First-principles data

MS1 gives t-ZrO2 (sheared by +1.5% between the [001] and [110] axes) an energy relative to the unstrained cell of 0.147 meV/atom and a shear stress of 0.258 GPa. DFT (LDA) predicts that Zr2Ta3CN4 (P3m1) has a computed band gap of 0.00 eV. DFT-r2SCAN predicts that YPtSiGe (Cmcm) has a density of states within about 0.4 eV of the Fermi level of 0.275 states/eV per atom and an energy relative to the C2/m order of -50.93 meV/atom. DFT-PBEsol gives MnFe3PtNi3 (Imm2) (+0.5% biaxial strain in the (001) plane) a computed band gap of 0.00 eV. DFT-r2SCAN predicts that Ca4Co3Ir3Pb2 (R-3m) (+3% biaxial strain in the (0001) plane, other dimensions held) has a net magnetic moment of 0.41 μB/atom. DFT (LDA) gives FeNiAu2 (P4mm) a net magnetic moment of 0.83 μB/atom. DFT-r2SCAN predicts that AuPtCu7 (Imm2) ((100) biaxial strain, ε_∥ = +2.4%, ε_⊥ = 0) has a computed band gap of 0.00 eV. DFT-HSE06 gives vacancy-ordered double perovskite Cs2TeCl6 (Fm-3m) a computed smallest direct gap of 3.705 eV, a shear modulus (Hill average) of 4.79 GPa, a Young's modulus (Hill average) of 12.14 GPa, an elastic constant C11 of 14.05 GPa, an elastic constant C12 of 5.94 GPa and an elastic constant C44 of 5.36 GPa. DFT-PBEsol gives Hf2MoWO10 (Pm) (-0.5% biaxial strain in the (001) plane) a volume of 12.6 Å³/atom. HSE03 gives MnSe (R-3m) a largest spin moment on one atom of 4.398 μB. rev-vdW-DF2 gives Zr3Si5C6Ge2 (P3m1) a volume of 14.3 Å³/atom. HSE12 gives rock-salt TaC (Fm-3m) (-3.6% biaxial strain in the (111) plane, other dimensions held) a computed band gap of 0.00 eV. Experiment gives TiS2 (P-3m1) a refractive index of 3.79 (at 589 nm, only one index listed). DFT-r2SCAN predicts that cubic TiS2 has a reflectance at 589 nm of 44.25 %, a refractive index at 589 nm of 2.486, an extinction coefficient at 589 nm of 2.384, a refractive index at 193 nm of 0.971 and an extinction coefficient at 193 nm of 1.779. optB88-vdW gives Zn4CdSeTe4 (Cm) (remark: doubtful: the gap is so narrow that the bands may be inverted) a hole mass (harmonic mean over directions) of 0.183 m_e. vdW-DF3-opt2 predicts that YNaK2Cl6 (R-3) (+3% (0001) biaxial strain) has a computed smallest direct gap of 4.899 eV. r²SCAN+rVV10 predicts that GaRh2Fe (P4/mmm) has a density of states within about 0.2 eV of the Fermi level of 0.474 states/eV per atom, a mean Fermi velocity of 3.783 10⁵ m/s, a spin polarisation near the Fermi level of -50.18 % and a largest spin moment on one atom of 3.368 μB.